{"formula": "(10-12)-oriented SrCd₂As₂ surface", "sg": "P-3m1", "case": "As-terminated, with Cd beneath, from the bulk band edges", "xc": "r2SCAN+rVV10", "ionization potential [eV]": 4.42}
{"formula": "(001)-oriented La₂CuS₄ surface", "sg": "P2₁/c", "case": "S-terminated, with S and La beneath, from the bulk band edges", "xc": "r²SCAN", "ionization potential [eV]": 5.04}
{"formula": "(110)-oriented cubic Sc₂O₃ surface", "sg": "Ia-3", "case": "ScO₂-terminated, with Sc₂O₂ beneath, from the bulk band edges", "xc": "r²SCAN", "ionization potential [eV]": 5.91}
{"formula": "CsVO2(SeO3)", "sg": "P21", "case": "(001) surface, ending in O over Se and Cs, from the bulk band edges", "xc": "r²SCAN", "ionization potential [eV]": 6.45}